Computed values

| Compound | Space group | Case | Functional | Remark | Result |
|---|---|---|---|---|---|
| germanium monotelluride | R3m, no. 160 | polar rhombohedral phase, uniaxial tensile stress along [10-1-1], lateral stresses relaxed | DFT-r2SCAN | - | stiffness of the softest long-wavelength acoustic wave (at 8.8% tensile strain) 1.0 GPa |
| elemental phosphorus | Cmce, no. 64 | A17 type, a < c < b, [001] tensile loading with all other stress components relaxed | r²SCAN+rVV10 | - | stiffness of the softest long-wavelength acoustic wave (at 25% tensile strain) -0.6 GPa |
| Ru | Fm-3m | in shear on (001) along [100], other stresses relaxed | DFT-r2SCAN | past the first instability in r2SCAN | stiffness of the softest long-wavelength acoustic wave (at 7% shear strain) 101.8 GPa; stiffness of the softest long-wavelength acoustic wave (at 14% shear strain) 86.1 GPa; stiffness of the softest long-wavelength acoustic wave (at 21% shear strain) 19.4 GPa |
| nickel monoaluminide | Pm-3m, no. 221 | uniaxial deformation normal to the (110) planes, Poisson effect suppressed | DFT-r2SCAN | past the first instability in r2SCAN | stiffness of the softest long-wavelength acoustic wave (at 12% tensile strain) 9.5 GPa; stiffness of the softest long-wavelength acoustic wave (at 18% tensile strain) -1.2 GPa |
| vanadium disilicide | P6222, no. 180 | C40, [01-10](0001) shear, all other σij = 0 | DFT-r2SCAN | - | stiffness of the softest long-wavelength acoustic wave (at 21% shear strain) 6.2 GPa |
| dititanium nitride | P42/mnm, no. 136 | anti-rutile-type structure, in tension along [001], other stresses relaxed | DFT-r2SCAN | - | stiffness of the softest long-wavelength acoustic wave (at 22.5% tensile strain) 22.9 GPa |
| cadmium(II) telluride | F-43m, no. 216 | under uniaxial compression along [111], all other stress components relaxed | DFT-r2SCAN | - | stiffness of the softest long-wavelength acoustic wave (at 16% compressive strain) 4.3 GPa; stiffness of the softest long-wavelength acoustic wave (at 22% compressive strain) 1.7 GPa; stiffness of the softest long-wavelength acoustic wave (at 24% compressive strain) 0.2 GPa |
| dinickel silicide | Pnma, no. 62 | Co2Si-type cell with c > a > b, [100] shear loading on (010), otherwise stress-free | DFT-r2SCAN | - | stiffness of the softest long-wavelength acoustic wave (at 12.2% shear strain) 16.7 GPa |
| niobium trialuminide | I4/mmm, no. 139 | D022 structure, shear on the (001) plane in the [010] direction, remaining stresses relaxed to zero | DFT-r2SCAN | - | stiffness of the softest long-wavelength acoustic wave (at 17.5% shear strain) 40.3 GPa |
| BeO | P63mc | wurtzite structure, in tension along [10-10], other stresses relaxed | DFT-r2SCAN | - | stiffness of the softest long-wavelength acoustic wave (at 12.5% tensile strain) 80.6 GPa |
| gallia | R-3c, no. 167 | corundum lattice, sheared along [-1100] on the (0001) plane, remaining stresses kept at zero | DFT-r2SCAN | past the first instability in r2SCAN | stiffness of the softest long-wavelength acoustic wave (at 17.5% shear strain) -416.8 GPa; stiffness of the softest long-wavelength acoustic wave (at 21% shear strain) -10.5 GPa |
| boron monoarsenide | F-43m, no. 216 | under uniaxial compression along [110], all other stress components relaxed | DFT-r2SCAN | - | stiffness of the softest long-wavelength acoustic wave (at 18% compressive strain) 5.6 GPa |
| ruthenium monosilicide | Pm-3m, no. 221 | stretched equally in all directions within (110), thickness unconstrained | DFT-r2SCAN | run without spin, though a magnetic state lies lower at the highest stress | stiffness of the softest long-wavelength acoustic wave (at 4% biaxial strain) 57.6 GPa |
| tantalum trialuminide | I4/mmm, no. 139 | D0₂₂ structure, equibiaxial tensile loading of the (100) plane, plane normal stress-free | DFT-r2SCAN | - | stiffness of the softest long-wavelength acoustic wave (at 6% biaxial strain) 50.2 GPa; stiffness of the softest long-wavelength acoustic wave (at 8% biaxial strain) 30.8 GPa |
| elemental silicon | P63/mmc, no. 194 | hexagonal-diamond structure, in tension along [10-10], other stresses relaxed | DFT-r2SCAN | - | stiffness of the softest long-wavelength acoustic wave (at 17.5% tensile strain) 19.8 GPa |
| ruthenium oxide | P42/mnm, no. 136 | rutile-type, [001] uniaxial tension, all other stress components relaxed | DFT-r2SCAN | - | stiffness of the softest long-wavelength acoustic wave (at 10% tensile strain) 19.6 GPa; stiffness of the softest long-wavelength acoustic wave (at 12.5% tensile strain) 19.1 GPa |